DFT results

1. (101)-oriented alpha-cristobalite SiO2 with 4.9 Q3 Si-OH surface sites per nm², band of the antisymmetric Si-O stretch of O bonded to two Si (one mode per cell) at the reacting site after the step O-H* + SiMe3(OMe) → O-SiMe2(OMe)* + CH4, 1.6 nm² per periodic cell: r²SCAN+rVV10 (remark: not checked against measurements; the product may have lower forms) infrared intensity (per cell, field normal to the surface) 340 km/mol